We ran r2SCAN+rVV10 on the reaction Sn-O + H2 → Sn-H + H-O of one molecule with one Sn-O bond in amorphous SnO2 network (at one 2.05 Å bond picked for a low transition state, with the attacked Sn bonded to 5 O, and the leaving O to 3 Sn at angles of 102° and 131° to the bond) (remark: a learned potential made the glass; other bonds change too; reducing the cations instead may be far more favourable; the attacked bond doesn't fully break) and found that its ΔE_ZPE for the reaction (starting from the free gas and the empty glass) is 0.16 eV.
When polar orthorhombic (Pca21) ZrO2 with Mg on 6.25% of the cation sites and W on 6.25% of the cation sites (stress-free, one quasi-random Zr28Mg2W2O64 cell) is calculated with HSE06, the orientationally averaged static dielectric constant, clamped cell is 26.7, the static dielectric tensor component ε_11 at fixed strain, with 1 along the long axis a is 21.2, the ε_22^S (static) is 28.8 and the polar-axis (c) static dielectric constant, strain-clamped is 30.2.